Simulation summary

Within vdW-DF2, a neutral Pt-on-Rh antisite (4-fold site) in La₂Rh₃PtP₄ [C222] (30-atom supercell, elemental reference states) (remark: doubtful: it includes the strain energy of another functional's geometry) is found to have an energy of formation of 0.34 eV.

A neutral Bi interstitial in Ge2BiGaTe5 [R3m] (36-atom cell, from the pure elements) was studied in OFR2 (remark: doubtful: it includes the strain energy of another functional's geometry), where its energy of formation equals 0.11 eV.

A neutral Ta-site vacancy (8-fold site) in Ta₈W [I4/mmm] (27-atom cell, W-rich growth conditions) was studied in optPBE-vdW (remark: doubtful: it includes the strain energy of another functional's geometry), where its energy of formation equals 2.79 eV.

Neutral interstitial Ne in BaOsTeO₆ [P312] (27-atom supercell, elemental reference states) was studied in r²SCAN, where its energy of formation equals 0.73 eV.

Within GGA-PBEsol, a neutral Al-on-As antisite (site 3 of 5) in Ga₅Al₂As₅Sb₂ [P1] (28-atom supercell, elemental reference states) (remark: doubtful) is found to have an energy of formation of 2.64 eV.

Within optB86b-vdW, a neutral Mg-on-In antisite (4-fold site) in MgSnIn₄Se₈ [R3m] (28-atom supercell, elemental reference states) (remark: doubtful: it includes the strain energy of another functional's geometry) is found to have an energy of formation of -1.68 eV.

Within MACE-MPA-0 (machine-learned potential), a neutral Cs-site vacancy in Cs₃PS₃ [R3m] (28-atom supercell, elemental reference states) is found to have an energy of formation of 1.33 eV.

Within GGA-PBEsol, a neutral S vacancy (site 4 of 4) in MgCd2S2Se [Cm] (36-atom cell, from the pure elements) is found to have an energy of formation of 3.15 eV.

A neutral As vacancy in Y3AsTe2 [P-3m1] (54-atom cell, from the pure elements) was studied in r²SCAN, where its energy of formation equals 4.47 eV.

A neutral Hf-on-Ti antisite in Hf₃NbTi₂C₆ [C2/m] (24-atom supercell, elemental reference states) was studied in GGA-PBEsol, where its energy of formation equals -0.12 eV.

Within revTPSS, neutral interstitial H in SnGe₂STe₂ [Pm] (24-atom supercell, elemental reference states) (remark: doubtful: it includes the strain energy of another functional's geometry) is found to have an energy of formation of 1.19 eV.

Within r2SCAN+SOC, neutral interstitial H in Cu₃BiO₄ [Pm3̄n] (32-atom supercell, elemental reference states) (remark: doubtful: it includes the strain energy of another functional's geometry) is found to have an energy of formation of 0.24 eV.

Within r²SCAN, a neutral Ni-site vacancy in La₂CoNiN [P4/mmm] (30-atom supercell, elemental reference states) is found to have an energy of formation of -0.02 eV.

Within r²SCAN, a neutral Au-site vacancy in La₂AuCu₂ [P4/mbm] (30-atom supercell, elemental reference states) is found to have an energy of formation of 2.11 eV.

Within rSCAN, a neutral P-site vacancy in LaIrSiP [P4/nmm] (32-atom supercell, elemental reference states) (remark: doubtful: it includes the strain energy of another functional's geometry) is found to have an energy of formation of 1.94 eV.

Neutral interstitial O in Ti₄GaAlN₂ [P6̄m2] (32-atom supercell, elemental reference states) was studied in r2SCAN+rVV10 (remark: doubtful: it includes the strain energy of another functional's geometry), where its energy of formation equals -3.54 eV.